DFT results

Q: What does rev-vdW-DF2 give for SiH4* + F* → SiH3* + HF* on Si-terminated RhSi(011) (MnP-type, b < a < c) (remark: this method missed its lab check; only an estimate, as no saddle converged)?
A: The barrier height from the separately adsorbed reactants is 0.89 eV.

Task: estimate the rev-vdW-DF2 result for H loss from adsorbed H2O to give OH* and H* on the Al/Ni termination of NiAl(110) after preadsorption of 10.7 O atoms nm⁻² (simulation cell of 0.94 nm² in the surface plane) (remark: this method missed its lab check on clean surfaces' barriers; the barrier may be too high, as the path starts above the reactants' lowest state; the surface itself rearranges).
Answer: change in transition-state energy from the clean surface, with both energies relative to the gas -0.10 eV

Q: What does r2SCAN+rVV10//rev-vdW-DF2 give for Cl-covered Mo(321) surface (atomic Cl adlayer) (simulation cell of 1.11 nm² in the surface plane)?
A: The average formation energy per adsorbate at a coverage of 0.9 nm⁻², relative to gas-phase Cl2 is -3.59 eV, the average formation energy per adsorbate at a coverage of 3.6 nm⁻², relative to gas-phase Cl2 is -3.52 eV, the average formation energy per adsorbate at a coverage of 5.4 nm⁻², relative to gas-phase Cl2 is -3.38 eV, the average formation energy per adsorbate at a coverage of 7.2 nm⁻², relative to gas-phase Cl2 is -3.25 eV, the average formation energy per adsorbate at a coverage of 9.0 nm⁻², relative to gas-phase Cl2 is -3.08 eV and the average formation energy per adsorbate at a coverage of 10.8 nm⁻², relative to gas-phase Cl2 is -2.91 eV.

Q: What does RPBE ΔSCF on r2SCAN+rVV10 geometries give for a C atom (bonded to O and Mo; one of 3 alike) of intact adsorbed Mo(CO)6 on bare Ir(111) slab (0.98 nm⁻² coverage) (remark: its lab check passed, but had no case like this; at best metastable, as a reacted form is lower)?
A: The C 1s core-level binding energy (CLBE, Fermi-level reference, aligned to one measured peak) is 285.49 eV.

Q: What does rev-vdW-DF2 give for H atom transfer from adsorbed CH2NH2 to the Si-terminated (112) surface of tetragonal MoSi2, leaving CH2NH* (remark: not checked against measurements)?
A: The ΔE of reaction with adsorbates at infinite separation is -0.22 eV.

Q: What does HSE06 give for the (V_Si–V_Si) defect complex in silicon (Si) (charge -1, spin 1/2, about Cs symmetry, nucleus: Si with 4 Si at 2.36 Å, 9.69 Å from the atom with the most spin) (remark: the ground state is unsure; may not be the lowest state of this charge; may be spin-contaminated; not the lowest state that a search found; the isotropic part lacks core polarization)?
A: The ²⁹Si isotropic hyperfine coupling constant is 24.4 MHz and the anisotropic part b of the silicon-29 hyperfine interaction (where A∥ = a + 2b) is 4.10 MHz.

Q: What does r2SCAN give for the F-O complex (off-center substitutional F at the Al site, interstitial O) in aluminum (Al) in Fm-3m, #225 (supercell size: 108 sites)?
A: The distance between the fluorine and oxygen atoms in the most energetically favorable arrangement found is 2.33 Å.

Task: estimate the r2SCAN on r2SCAN+rVV10 geometries result for a P atom (bonded to 3 H, and to Ru of the surface) of intact adsorbed PH3 on bare Ru(0001) slab (0.99 nm⁻² coverage) (remark: at best metastable, as a reacted form is lower).
Answer: ground-state QTAIM charge of P 1.58 e, QTAIM charge of P in the presence of the core hole, including the hole's charge 0.26 e and Bader electron gain ΔN of the adsorbate in response to core ionization (overestimates the transferred charge) 0.77